rock-salt CaO supercell with 8 of its 16 Ca atoms replaced by Ba, single SQS, zero stress, space group P1, pseudocubic axes with a ≤ b ≤ c | PBEsol on r2SCAN+rVV10 geometries (remark: not checked against measurements) | average BEC of O along a -2.55 e | average Born dynamical charge of O along b -2.56 e | average Born effective charge of O along the c axis -2.52 e
a (001) superlattice of anatase TiO2 and HfO2, 2 and 1 cation planes in turn, stress-free, space group C2/c, the ideal anatase cell's axes a ≤ b | PBEsol on r2SCAN+rVV10 geometries (remark: not checked against measurements) | average BEC of O along a -2.92 e | average Born dynamical charge of O along b -2.92 e | average Born effective charge of O along the c axis -2.67 e
La-doped rutile TiO₂ with 2 La replacing Ti and 2 interstitial Li per 8 formula units, most stable ordering identified (P1), optimized at zero stress, undistorted rutile axes labeled so that a ≤ b | PBEsol on r2SCAN+rVV10 geometries (remark: not checked against measurements; the rutile cell is partly reconstructed) | average BEC of O along a -2.44 e | average Born dynamical charge of O along b -2.36 e | average Born effective charge of O along the c axis -2.55 e | average BEC of Li along a 1.07 e | average Born dynamical charge of Li along b 1.07 e | average Born effective charge of Li along the c axis 1.14 e